First-principles data

r2SCAN+rVV10 predicts that a loss peak (mostly the bend of OH bonded to Si) in the infrared difference spectrum (after less before, reacting groups only, field normal to the surface, 20 cm-1 line width) of the step O-H* + SiH3(NiPr2) → O-SiH3* + HNiPr2 on amorphous SiO₂ surface model (OH coverage = 4.1 nm⁻²) (1.5 nm² surface cell) (remark: not checked against measurements; one small patch, and a learned potential made the glass; the product may have lower forms) has an IIR lost per cell (one line of equal height) of 11 km/mol.